Computed values

[r²SCAN, from the Fermi surface] Fe4Co4Al5Si3 (P-43m, no. 215): average Drude plasma frequency = 3.74 eV
[r²SCAN, from the Fermi surface] Y5Ir2Bi (I4/mcm, no. 140): average Drude plasma frequency = 2.21 eV
[r²SCAN, from the Fermi surface] Ti4Ag3 (I4/mmm, no. 139): average Drude plasma frequency = 4.07 eV
[r²SCAN, from the Fermi surface] Ag2Au3Ga (C2/c, no. 15): average Drude plasma frequency = 6.68 eV
[r²SCAN+rVV10, from the Fermi surface] Cu2Ag2Sn (P4/m, no. 83): average Drude plasma frequency = 7.03 eV
[r²SCAN, from the Fermi surface] CaTa3O6 (Immm, no. 71): average Drude plasma frequency = 1.89 eV
[r²SCAN+rVV10, from the Fermi surface] K4Pt (R-3m): average Drude plasma frequency = 1.93 eV
[r²SCAN+rVV10, from the Fermi surface] CuMg2Se6 (Pnnm, no. 58): average Drude plasma frequency = 1.98 eV
[r²SCAN, from the Fermi surface] MoNCl (Pmmn, no. 59): average Drude plasma frequency = 3.74 eV
[r²SCAN+rVV10, from the Fermi surface] Tl2PbBi2 (I4mm, no. 107): average Drude plasma frequency = 6.58 eV
[r²SCAN, from the Fermi surface] Ta2Te3 (C2/m, no. 12): average Drude plasma frequency = 1.75 eV
[r²SCAN+rVV10, from the Fermi surface] ScTa2S6 (C2/m): average Drude plasma frequency = 2.72 eV
[r²SCAN, from the Fermi surface] SrHo2Te3 (P-3m1): average Drude plasma frequency = 2.95 eV
[r²SCAN+rVV10, from the Fermi surface] Lu2PSe (R-3m, no. 166): average Drude plasma frequency = 4.90 eV
[r²SCAN, from the Fermi surface] Cu5ZnSi (P4/mmm, no. 123): average Drude plasma frequency = 7.46 eV
[r²SCAN, from the Fermi surface] RbBiInCl6 (F-43m, no. 216): average Drude plasma frequency = 2.58 eV